{"formula": "InGaZnO4 (amorphous, quench rate = 270 K/ps)", "case": "Zn atom (bonded to 4 O at 1.92 to 2.03 Å), undefected host, quenched structure no. 3", "xc": "r²SCAN with semicore states", "remark": "such values missed their lab check; a learned potential made the glass", "⁶⁷Zn quadrupolar coupling constant C_Q [MHz]": 20.8}